Computed values

compound	space group	system	functional	remark	electron affinity [eV]
silver copper aluminum selenide AgCuAl2Se4	I-42m, No. 121	(100) face, thickness t = 14.0 Å	r2SCAN+D3(BJ)	-	4.89
ScSeS	C2/m, No. 12	(001) face, thickness t = 10.1 Å	WC	-	4.20
Cs2HfCl4Br2	C2/m, No. 12	(100) face, thickness t = 19.1 Å	PBEsol	-	2.42
α-PbO2	-	(010) face, thickness t = 11.9 Å	HSE12s	-	7.43
rubidium thallium iodide RbTlI2	R-3m, No. 166	(10-10) face, thickness t = 4.3 Å	PBEsol	-	3.58
At	Cmce, No. 64	two-dimensional crystal, 4 layers thick	PBEsol+D3(BJ)	-	5.10
copper hafnium sulfide Cu2HfS3	C2/m, No. 12	(110) face, thickness t = 3.6 Å	SOGGA	-	4.25
BaAuBiSe3	P21/m	(010) surface, 6.4 Å film	HSE06	doubtful: the cells may differ in a second way, such as a distortion that only some of them made, so their differences needn't come from the stated change	3.33